Calculated properties

SrAl4O7 (C2/c), Te_Al defect (site 1 of 2), substituted fraction x = 1/8; BEEF-vdW; M_tot per cell: 1 μ_B; highest spin moment of any atom: 0.358 μ_B
SrCaPI (R3m), La substituting for Ca, 1 in 7; hybrid DFT (HSE06) (remark: doubtful); M_tot per cell: 0.250 μ_B; highest spin moment of any atom: 0.033 μ_B
LiNbO3-type MgTiO3 (R3c), Bi_Ti defect, substituted fraction x = 1/8; DFT (PBEsol); M_tot per cell: 0.998 μ_B; highest spin moment of any atom: 0.170 μ_B
ReCl2Br2 (Immm), Cl_Br (q = 0) defect (site 1 of 2), 30-site supercell; DFT-LDA; M_tot per cell: 0.000 μ_B; highest spin moment of any atom: 0.765 μ_B